Simulation summary

cubic Ru7Co (Fm-3m), under biaxial strain of -1.6% in the (001) plane / HSE12 / DOS within ~0.2 eV of EF 0.706 states/eV per atom / strain energy 13.26 meV/atom / avg. in-plane stress (+ = tension) -10.72 GPa
orthorhombic GdY3Cu2O8 (Amm2), +2% uniaxial deformation along [010] / DFT-PBEsol / longest O bond length in the first coordination shell 2.259 angstrom / mean lateral strain ε_lat -0.398 %